When TiSi2O6 (#15) is calculated with r2SCAN+rVV10, the bulk modulus is 117 GPa. When AgSbTe (Pnma) is calculated with r2SCAN+rVV10, the bulk modulus is 42 GPa. We ran r2SCAN+rVV10 on Sr4Ni (Cmcm) and found that its bulk modulus is 16 GPa. We ran DFT-r2SCAN on CuMg4O5 (I4/mmm) and found that its bulk modulus is 173 GPa.